DFT results

- C<sub>16</sub>H<sub>28</sub>N<sub>2</sub>NiO<sub>8</sub> (P-1): r²SCAN+rVV10 μ<sub>0M</sub> 0.055 T
- Mn<sub>2</sub>Ta (P6<sub>3</sub>/mmc): DFT-r2SCAN calculated band gap in the presence of spin-orbit coupling 0.00 eV
- Cl<sub>2</sub>CrO<sub>2</sub>Sc (Pmm2): r²SCAN+U+rVV10 Sc 3d orbital occupancy per atom 1.2, DOS-weighted average of E − E<sub>VBM</sub> over occupied Sc 3d states -3.56 eV, Cr 3d orbital occupancy per atom 4.1, DOS-weighted average of E − E<sub>VBM</sub> over occupied Cr 3d states -2.53 eV, O 2p orbital occupancy per atom 5.0, DOS-weighted average of E − E<sub>VBM</sub> over occupied O 2p states -3.61 eV
- CoHfP (P2<sub>1</sub>/m): DFT-r2SCAN N(E<sub>F</sub>) 0.31 per eV per atom